Pd6Ni [No. 12] by EAM (force field) → volume 14.3 A^3/atom